Calculated properties

Compound, Space group, Functional, Reflectance R at λ = 589 nm [%], Real part of the complex refractive index at 589 nm, 589 nm extinction coefficient, Real part of the complex refractive index at 193 nm, 193 nm extinction coefficient
Cu2VSeS3, Cm, rev-vdW-DF2, 29.83, 2.846, 1.197, 1.919, 1.154